[r2SCAN+rVV10//rev-vdW-DF2] reaction CO* → C* + O* on Si/Ti-terminated C54-TiSi2(131) (axes a < b < c) (remark: not checked against measurements; the surface itself rearranges): reaction energy E_rxn, non-interacting separate adsorbates = -1.25 eV
[ωB97M-V//ωB97X-D3(BJ)] gas-phase dissociation Ti(NCO)(NMe2)3 → Ti(NMe2)3 + NCO (remark: not checked against measurements): bond dissociation energy (BDE) at 0 K = 4.81 eV
[PBEsol] dicobalt silicide (space group No. 62), random substitution of cobalt by silicon, 18% Co-site defects, equivalent to 12.0 in every 100 lattice sites, spins initialized ferromagnetically (remark: any ferromagnetism of this host is weak, and may not be real; a cell changed shape, which a film might not allow): Fermi-level DOS per atom = 0.67 states/(eV atom)
[PBE0-D4//rev-vdW-DF2] solid Sn(C7H5O2)2(Me)2 (C7H5O2 has SMILES O=c1cccccc1[O-]), molecular crystal, SG P21/c, 4 f.u./primitive cell (remark: the same calculation in rev-vdW-DF2 missed its lab check on differences between like compounds): electronic sublimation energy (no vibrational corrections) = 134.6 kJ mol⁻¹, latent heat of sublimation at 298 K = 128.9 kJ mol⁻¹, D4 dispersion correction to the static sublimation energy = 134.4 kJ mol⁻¹
[RPBE-D3//r2SCAN+rVV10] trimethylgallium (TMG) on pristine GaP(110), molecular adsorption, coverage 0.80 nm⁻² (remark: the same calculation in r2SCAN+rVV10 missed its lab check; at best metastable, as a reacted form is lower in r2SCAN+rVV10): adsorption energy (negative if bound) = -0.82 eV
[HSE06] interstitial Na near the interface of amorphous HfO2 on amorphous In3GaZn2O8, 0.5 Å into the amorphous In3GaZn2O8 from interface 2, bonded to 5 O + 1 Zn at charge +1 (remark: one site in one model): net spin moment, q = +1 = 0.00 μB, shortest bond distance from the Na atom, to a neighbouring O, charge state +1 = 2.144 Å, IAO charge of the Na atom, charge state +1 = 0.76 e
[optB88-vdW//rev-vdW-DF2] Al(N(CH3)2)3 adsorbed on Al-terminated RuAl(100) precovered with 6.2 CO per nm², 1.61 nm² cell (remark: the same calculation in rev-vdW-DF2 missed its lab check on clean surfaces; an adsorbed state may be short-lived): adsorption energy E_ads (negative = bound) = -0.97 eV
[HSE06] interstitial H near the a-Al₂O₃/a-SiO₂ interface, amorphous Al₂O₃ layer, 2.6 Å away from interface 1, bonded to 1 oxygen when the charge is +1 and to 2 aluminum when it is -1 (remark: one site in one model; includes a wider rearrangement of the stack; the H stays a proton, with its electrons on the stack's own atoms; its depth differs with its charge; this method missed its lab check): Hubbard U of the defect level, U_eff, with q = 0 as the middle charge state = -2.46 eV